{"compound": "tetragonal Hg₂ZnBeS₄", "space_group": "I4̄, No. 82", "method": "HSE06", "theoretical electronic band gap [eV]": 2.07}
{"compound": "cubic BaAlSi", "space_group": "P2₁3, No. 198", "method": "r2SCAN", "theoretical density [g cm⁻³]": 3.79, "cohesive energy [eV per atom]": 3.80, "N(EF) [per eV per atom]": 0.183}
{"compound": "orthorhombic Ca₂Th₂C₅", "space_group": "Pbam, No. 55", "method": "r2SCAN", "theoretical density [g cm⁻³]": 6.42, "E_hull (compound itself excluded from the hull) [meV per atom]": 121, "cohesive energy [eV per atom]": 6.23, "N(EF) [per eV per atom]": 0.49}
{"compound": "orthorhombic Sn₃GeSe₄", "space_group": "Pmc2₁, No. 26", "method": "HSE06", "theoretical smallest direct band-gap energy Eg,dir [eV]": 1.31, "theoretical E_gap with SO coupling [eV]": 1.03}
{"compound": "rhombohedral ZnCr(BO₃)₂", "space_group": "R3̄, No. 148", "method": "r²SCAN+rVV10", "theoretical density [g cm⁻³]": 4.48, "E_hull (compound itself excluded from the hull) [meV per atom]": 69, "cohesive energy [eV per atom]": 5.79}
{"compound": "monoclinic FeAl₈(AsO₄)₉", "space_group": "C2, No. 5", "method": "r²SCAN+U", "enthalpy of formation [eV per atom]": -2.19}
{"compound": "monoclinic AgBi₂₃Al₈O₄₈", "space_group": "Pm, No. 6", "method": "r²SCANh", "theoretical E_gap with SO coupling [eV]": 1.55, "theoretical density [g cm⁻³]": 8.12}
{"compound": "monoclinic Sc₃ThHfCN₄", "space_group": "C2/m, No. 12", "method": "r2SCAN", "net magnetic moment μ [μB/atom]": 0.00}
{"compound": "orthorhombic Sr₃(SO₄)F₄", "space_group": "Pmma, No. 51", "method": "HSE06", "theoretical electronic band gap [eV]": 7.03}
{"compound": "cubic Ir₂Si (110) surface", "space_group": "Fm3̄m, No. 225", "method": "r2SCAN", "γ_surf [J/m^2]": 2.22}
{"compound": "Mn3SnBi", "space_group": "R-3m", "method": "r2SCAN", "bulk modulus [GPa]": 46}
{"compound": "hexagonal Pd₃Pt₃BeTe₂", "space_group": "P6̄2m, No. 189", "method": "r2SCAN", "enthalpy of formation [eV per atom]": -0.31}